orthorhombic VTaGe4 (space group Pmc2_1, #26), uniaxial ε_[001] = +2%, ε_⊥ = 0; r2SCAN meta-GGA; D(E) averaged from about 0.4 eV below to about 0.4 eV above E_F 0.541 states/eV per atom; strain energy per atom 4.572 meV/atom; applied uniaxial stress (σ > 0 for tension) 4.842 GPa
monoclinic Co3Ni3P2As4 (space group Cm, #8), (010) biaxial strain, ε = +1.6%; r2SCAN meta-GGA; D(E) averaged from about 0.4 eV below to about 0.4 eV above E_F 0.435 states/eV per atom
orthorhombic MoTeO6 (space group Pmn2_1, #31), (010) biaxial strain, ε = -0.5%; rev-vdW-DF2 (remark: doubtful); D(E) averaged from about 0.4 eV below to about 0.4 eV above E_F 0.168 states/eV per atom
TiNbO4 (space group Pmn21); DFT (PBE) (remark: doubtful); D(E) averaged from about 0.4 eV below to about 0.4 eV above E_F 0.463 states/eV per atom
Al2B4N5P (space group Amm2); r2SCAN+rVV10; D(E) averaged from about 0.4 eV below to about 0.4 eV above E_F 0.109 states/eV per atom
tetragonal HgBi2O6 (space group P4_2/mnm, #136); r2SCAN meta-GGA (remark: doubtful); D(E) averaged from about 0.4 eV below to about 0.4 eV above E_F 0.167 states/eV per atom
Ruddlesden-Popper Sr3Mo2O7 (space group I4/mmm), +2% biaxial strain in the (001) plane; RPBE; D(E) averaged from about 0.4 eV below to about 0.4 eV above E_F 0.379 states/eV per atom; mean in-plane normal stress in the tension-positive convention 4.907 GPa
GeSi9C2 (space group Cm), +1.5% biaxial strain in the (010) plane; r2SCAN meta-GGA; D(E) averaged from about 0.4 eV below to about 0.4 eV above E_F 0.097 states/eV per atom; strain energy per atom 6.026 meV/atom; mean in-plane normal stress in the tension-positive convention 3.806 GPa
hexagonal KCo2In9 (space group P6/mmm, #191), (10-10) biaxial strain, ε = +3%; r2SCAN meta-GGA; D(E) averaged from about 0.4 eV below to about 0.4 eV above E_F 0.365 states/eV per atom; strain energy per atom 12.33 meV/atom; mean in-plane normal stress in the tension-positive convention 2.633 GPa
cubic MgMn2Se4 (space group Fd-3m, #227), ferromagnetic configuration; r2SCAN meta-GGA (remark: doubtful); D(E) averaged from about 0.4 eV below to about 0.4 eV above E_F 0.363 states/eV per atom; near-E_F spin polarization 84.16 %
trigonal Cu3Zn3OS5 (space group P3m1, #156), P = 2 GPa; DFT-LDA; D(E) averaged from about 0.4 eV below to about 0.4 eV above E_F 0.233 states/eV per atom
trigonal CdO (cadmium oxide) (space group P3_121, #152), lattice parameters set to HgO values; DFT-LDA (remark: doubtful); D(E) averaged from about 0.4 eV below to about 0.4 eV above E_F 0.057 states/eV per atom
orthorhombic TiV2NbO8 (space group Pmmm, #47); DFT (PBEsol); D(E) averaged from about 0.4 eV below to about 0.4 eV above E_F 0.468 states/eV per atom; near-E_F spin polarization 79.66 %; highest spin moment of any atom 1.096 μB
trigonal HfTi2TaN4 (space group P3m1, #156); DFT (PBE); D(E) averaged from about 0.4 eV below to about 0.4 eV above E_F 0.384 states/eV per atom
RuCo2NiSi8 (space group Cmmm), -1% biaxial strain in the (001) plane; DFT-LDA; D(E) averaged from about 0.4 eV below to about 0.4 eV above E_F 0.332 states/eV per atom
orthorhombic Ni8Ge3Si (space group Pmm2, #25), uniaxial strain ∥ [010]: -0.75%; DFT-LDA; D(E) averaged from about 0.4 eV below to about 0.4 eV above E_F 0.558 states/eV per atom